HSE06 run on CaSb (P6_3/mmc, No. 194), ε_biax = +4.5% in the (0001) plane (remark: doubtful) finished: total energy per atom referenced to zero strain = 33.80 meV/atom
PET-OMat-S (machine-learned potential) run on Ti2TaVN2 (P4mm, No. 99), ε_biax = -1.5% in the (100) plane finished: total energy per atom referenced to zero strain = 5.460 meV/atom, direction-averaged in-plane stress σ_ip (positive for tension) = -4.631 GPa
PET-MAD-S 1.6 (machine-learned potential) run on TiNb3Ga4 (Pmm2), +2% biaxial strain in the (001) plane finished: total energy per atom referenced to zero strain = 10.98 meV/atom, direction-averaged in-plane stress σ_ip (positive for tension) = 5.255 GPa
r²SCAN+D3(BJ) run on C9H5N (P-1, No. 2), ε_biax = +1.5% in the (010) plane finished: total energy per atom referenced to zero strain = 0.642 meV/atom, direction-averaged in-plane stress σ_ip (positive for tension) = 0.624 GPa
CHGNet 0.3.0 (machine-learned potential) run on Sr2MnWO6 (P2_1/c, No. 14), ε_biax = +0.8% in the (100) plane (remark: not the ground state) finished: total energy per atom referenced to zero strain = 0.800 meV/atom, direction-averaged in-plane stress σ_ip (positive for tension) = 1.194 GPa
PET-OMAD-S (machine-learned potential) run on rock-salt ScN (Fm-3m), +1.5% biaxial strain in the (110) plane finished: total energy per atom referenced to zero strain = 7.029 meV/atom, direction-averaged in-plane stress σ_ip (positive for tension) = 6.748 GPa
PET-OMat-S (machine-learned potential) run on ZnNi5 (Cmmm), -3% uniaxial strain along [100] finished: total energy per atom referenced to zero strain = 3.827 meV/atom, axial stress under uniaxial loading (tensile positive) = -3.459 GPa
LDA run on CuAgB2Se4 (I-4, No. 82), ε_biax = +1.5% in the (001) plane finished: total energy per atom referenced to zero strain = 2.744 meV/atom, direction-averaged in-plane stress σ_ip (positive for tension) = 1.693 GPa
MACE-MPA-0+D3(BJ) (machine-learned potential) run on K2MnS2 (Ibam, No. 72), -1.5% uniaxial deformation along [100] finished: total energy per atom referenced to zero strain = 0.393 meV/atom, axial stress under uniaxial loading (tensile positive) = -0.324 GPa
SevenNet-0 (machine-learned potential) run on Cu4ZnCdAl2Te8 (Amm2, No. 38), ε_biax = -1% in the (001) plane finished: total energy per atom referenced to zero strain = 0.599 meV/atom, direction-averaged in-plane stress σ_ip (positive for tension) = -0.340 GPa
HSE06 run on TiRuSi (Pnma, No. 62), ε_biax = -1.5% in the (001) plane finished: total energy per atom referenced to zero strain = 4.113 meV/atom, direction-averaged in-plane stress σ_ip (positive for tension) = -2.902 GPa
PBEsol run on BaMgF4 (Cmcm, No. 63), uniaxial [010] strain of +3%, laterally clamped finished: total energy per atom referenced to zero strain = 1.923 meV/atom, axial stress under uniaxial loading (tensile positive) = 1.836 GPa